DFT results

the gas-phase reaction WO2(NMe2)2 → WO2H(NMe2) + MeN=CH2 was studied in r2SCAN-D4//PBE0-D3(BJ) (remark: not checked against measurements), where its reaction enthalpy at 298 K equals 181.9 kJ/mol.
Within ωB97M-V//ωB97X-D3(BJ), the oxidative addition reaction Pt(PF3)3 + Si2H6 → Pt(SiH3)2(PF3)3 in the gas phase (remark: this method missed its lab check on transition metals' reaction enthalpies; the path may end in a higher isomer of the product) is found to have a reaction enthalpy at 298 K of -98.1 kJ/mol, a Gibbs energy of reaction at 100 °C and 1 bar of -26.1 kJ/mol, a Gibbs energy of reaction at 200 °C and 1 bar of -6.5 kJ/mol, a Gibbs energy of reaction at 300 °C and 1 bar of 13.0 kJ/mol and a Gibbs energy of reaction at 400 °C and 1 bar of 32.4 kJ/mol.
the oxidative addition reaction IrCl3 + H2 → IrH2Cl3 in the gas phase was studied in r2SCAN-D4//ωB97X-D3(BJ) (remark: the same calculation in ωB97M-V missed its lab check on transition metals' reaction enthalpies; a species has a lower, rearranged form; strong spin-orbit coupling is left out), where its reaction enthalpy at 298 K equals -55.1 kJ/mol.
Within r2SCAN+rVV10//PBE0-D3(BJ), the gas-phase reaction Al(N(CH3)2)F2 → Al(N(CH3)2)F + F (remark: not checked against measurements) is found to have a reaction enthalpy at 298 K of 645.9 kJ/mol.
Within optB88-vdW//PBE0-D3(BJ), the gas-phase reaction Cu(Me-amd) → CuH + CH3NC(CH3)NCH2 (Me-amd: N,N'-dimethylacetamidinate) (remark: not checked against measurements) is found to have a reaction enthalpy at 298 K of 135.1 kJ/mol.
Within ωB97M(2)//PBE0-D3(BJ), the gas-phase reaction MoCp2Cl2 → MoCp2Cl + Cl (remark: not checked against measurements) is found to have a reaction enthalpy at 298 K of 292.7 kJ/mol.
the gas-phase reaction Nb(NtBu)H(NEt2)2 → Nb(NtBu)(NEt2) + HNEt2 was studied in ωB97M-V//PBE0-D3(BJ) (remark: not checked against measurements; a ground state's spin is unsure), where its reaction enthalpy at 298 K equals 310.0 kJ/mol, its Gibbs energy of reaction at 298 K and 1 bar equals 247 kJ/mol, its Gibbs energy of reaction at 500 K and 1 bar equals 203 kJ/mol and its Gibbs energy of reaction at 700 K and 1 bar equals 161 kJ/mol.
Within PBE0-D3(BJ), the gas-phase reaction PH2(vinyl) → PH3 + C2H2 (remark: not checked against measurements) is found to have a reaction enthalpy at 298 K of 172.1 kJ/mol and a reaction entropy at 298 K and 1 bar of 129 J/(mol K).
Within r2SCAN-D4//ωB97X-D3(BJ), the gas-phase reaction MoCl5 + C6H5OH → Mo(OC6H5)Cl4 + HCl (second reactant: a molecular model of a phenolic hydroxyl; surface modeled: an oxidised carbon mask, or a resist) (remark: not checked against measurements) is found to have a reaction enthalpy at 298 K of -27.8 kJ/mol.
the gas-phase reaction W(OtBu)6 + NH3 → W(NH2)(OtBu)5 + tBuOH was studied in PBE0-D3(BJ) (remark: not checked against measurements), where its reaction enthalpy at 298 K equals 42.1 kJ/mol and its reaction entropy at 298 K and 1 bar equals 45 J/(mol K).
the gas-phase reaction H2O + cyclo[OSiH2OSiH2OSiH2] → HOSiH2OSiH2OSiH2OH (second reactant: a molecular model of a siloxane ring of three Si; surface modeled: silica) was studied in CCSD(T)//ωB97X-D3(BJ) (remark: not checked against measurements), where its reaction enthalpy at 298 K equals -18.4 kJ/mol.
the vapor-phase ligand metathesis of NbF5 with Al(C2H5)3 giving Nb(C2H5)F4 and Al(C2H5)2F was studied in r2SCAN-D4//ωB97X-D3(BJ) (remark: not checked against measurements), where its reaction enthalpy at 298 K equals -48.2 kJ/mol.
Within RPBE//PBE0-D3(BJ), the gas-phase reaction SiH3N(C(CH3)(NCH(CH3)2))(CH(CH3)2) → SiHN(C(CH3)(NCH(CH3)2))(CH(CH3)2) + H2 (remark: not checked against measurements) is found to have a reaction enthalpy at 298 K of 77.9 kJ/mol.
Within CCSD(T)//ωB97X-D3(BJ), the vapor-phase ligand metathesis of RuF5 with SiH2Cl2 giving RuHF4 and SiHCl2F (remark: not checked against measurements) is found to have a reaction enthalpy at 298 K of -245.5 kJ/mol.
the gas-phase reaction MoOF4 + NH3 → MoOF3(NH2) + HF was studied in PBE0-D3(BJ) (remark: not checked against measurements), where its reaction enthalpy at 298 K equals 46.0 kJ/mol and its reaction entropy at 298 K and 1 bar equals 11 J/(mol K).
the gas-phase reaction TaCl4(NEtMe) → TaHCl4 + MeN=CHMe was studied in ωB97M-V//PBE0-D3(BJ) in PySCF (remark: not checked against measurements), where its reaction enthalpy at 298 K equals 191.1 kJ/mol.